Calculated properties

α-cristobalite SiO2(101) with 4.9 single silanols per nm², F atom (bonded to Nb) of intact adsorbed NbF5, coverage 0.61 per nm² / PBEsol ΔSCF on r2SCAN+rVV10 geometries (remark: not checked against measurements) / F 1s binding energy shift with respect to the mean F bonded to Nb in the free NbF₅ molecule (5 atoms): -0.77 eV